Computed values

Within optB88-vdW//rev-vdW-DF2, B2(a) → 2 B(a) on MoSi₂(112) (tetragonal, Si termination) (remark: not checked against measurements; the surface itself rearranges; an adsorbed atom has sunk below the surface) is found to have a ΔE_rxn (species adsorbed separately) of -0.11 eV.

Within rev-vdW-DF2, scission of SiHCl₃* into SiCl₃* and H* on Si-terminated MnP-type RhSi(011) (cell axes ordered b < a < c) (remark: not checked against measurements) is found to have a ΔE_rxn (species adsorbed separately) of -0.98 eV.

the reaction Al(CH3CH(CH2)CH3)(acac)* → Al(acac)* + CH3CH(CH2)CH3* on Al-terminated RuAl(100) (acac: acetylacetonate) was studied in optB88-vdW//rev-vdW-DF2 (remark: this method puts whole depositions too far uphill), where its ΔE_rxn (species adsorbed separately) equals 0.74 eV.

The reaction Si3H8 → SiH(SiH3)2* + H* on a-Al₂O₃ slab with 7.2 surface OH per nm² (1.11 nm² of surface per supercell) was studied in rev-vdW-DF2//r²SCAN+rVV10 (remark: not checked against measurements; a product has no bond to the surface, and might desorb; one patch of a glass that a learned potential made; the slab has a lower form), where its ΔE, separated reactants → adsorbed products, annealed surface equals -0.18 eV.